compound  symmetry  case  theory  remark  result  lab value
RuVO3  R-3  -  SevenNet-0 (machine-learned potential)  -  lowest Γ-point phonon frequency excluding acoustic modes (imaginary reported as negative) 64.33 cm⁻¹  -
LiAgPb<sub>2</sub>Te<sub>2</sub>F<sub>2</sub>  P-4m2  -  PBEsol  -  G<sub>H</sub> 20.36 GPa; VRH Young's modulus 54.21 GPa; elastic modulus C<sub>11</sub> 88.19 GPa; elastic modulus C<sub>12</sub> 40.43 GPa; elastic modulus C<sub>13</sub> 43.12 GPa  -
ordered Bi<sub>2</sub>S<sub>1.5</sub>Te<sub>1.5</sub>  R3m  -  LDA  -  volume 28.3 Å³/atom  -
Nb4Zn3  P6/mmm  -  HSE06  -  lowest Γ-point phonon frequency excluding acoustic modes (imaginary reported as negative) 142.0 cm⁻¹  -
Sc<sub>4</sub>ZrNi<sub>5</sub>  P4/mmm  +4.5% shear strain between [001] and [100]  r²SCAN  -  avg. NN distance r<sub>NN</sub> 2.684 angstrom; minimum distance from Zr to its nearest neighbors 2.667 angstrom; d<sub>max</sub> from Zr to its first coordination shell 2.740 angstrom  -
BiNS<sub>2</sub>F<sub>6</sub>  Cmmm  +1.5% shear strain between [100] and [010]  r²SCAN+D3(BJ)  -  strain energy 0.013 meV atom⁻¹; shear stress component 0.021 GPa  -
CsIO<sub>3</sub>  R3m  -2.4% biaxial strain in the (0001) plane, other dimensions held  r²SCAN  doubtful: two programs disagree under PBEsol  hole eff. mass (directional harmonic avg.) 0.828 m_0  -
ScSbSe3  -  sheet, +1.6% biaxial strain in its plane  LDA  doubtful  valence band maximum below the vacuum level 6.50 eV  -
MnNi<sub>2</sub>As  P4/mmm  -2.4% biaxial strain in the (001) plane  MS-B86bl  -  density of states within about 0.4 eV of the Fermi energy 0.469 states/eV per atom; spin polarization P close to the Fermi level -4.26 %; largest on-site spin moment 3.136 μB  -
InGa2AlP4  I-4  -  r²SCAN  -  computed direct gap E<sub>g</sub>,dir 2.005 eV  -
IrCo8  I4/mmm  -  PBEsol+DMFT  -  highest long-lived on-site d-electron moment in the paramagnetic (PM) phase 0.619 μB; maximum equal-time d-shell moment 1.588 μB; quasiparticle mass enhancement 1.943  -
Pd<sub>6</sub>NiSn  P4/mmm  -  LDA (VWN)  -  computed bandgap energy 0.00 eV  -
Hf<sub>2</sub>Cu<sub>2</sub>GeSiAs<sub>2</sub>  P-4m2  -  mBEEF  -  volume 15.7 Å³/atom  -
ordered Sc<sub>0.25</sub>Ga<sub>0.75</sub>N  P-43m  -  HSE06+BSE  -  RI at 589 nm (incl. excitons) 2.489  -
TaFeB  Cmcm  at 8 GPa  r²SCAN  -  volume 11.1 Å³/atom  -
Hf<sub>2</sub>N<sub>2</sub>O  C2/m  -2% biaxial strain in the (001) plane  HSE06@PBE  -  computed bandgap energy 3.11 eV  -
Ta<sub>2</sub>O<sub>5</sub>  Cmmm  +3.6% shear strain between [001] and [100]  HSE06  -  computed bandgap energy 3.66 eV  Ta2O5 (phase not stated): band gap 4.0 eV (n-type)
Zr<sub>3</sub>Se<sub>2</sub>  I4/mmm  -  rVV10  without LO-TO splitting  highest Γ-point phonon frequency 233 cm⁻¹  -
Pd<sub>4</sub>AuCuSn<sub>4</sub>  Pm  +2.4% uniaxial strain along [010]  HSE06  -  density of states within about 0.2 eV of the Fermi energy 0.262 states/eV per atom; strain energy 3.490 meV atom⁻¹; stress along the uniaxial loading direction (positive for tension) 2.487 GPa  -
Nb<sub>3</sub>W<sub>4</sub>Mo  I4/mmm  at 5 GPa  SOGGA  -  volume 15.8 Å³/atom  -
Cd<sub>2</sub>As<sub>2</sub>O<sub>7</sub>  P-1  -  PBEsol  -  computed direct gap E<sub>g</sub>,dir 1.881 eV  -
Fe3PtPdNi7  Pmmm  -  LDA  -  density of states within about 0.4 eV of the Fermi energy 0.982 states/eV per atom; spin polarization P close to the Fermi level -59.92 %; largest on-site spin moment 2.971 μB  -
Ca<sub>4</sub>Hf<sub>3</sub>RuO<sub>12</sub>  P4/mmm  -  PBEsol  -  heat of formation -2.95 eV atom⁻¹  -
CrAl<sub>2</sub>  Pnma  spins ferromagnetic  r²SCAN  -  volume 14.1 Å³/atom  -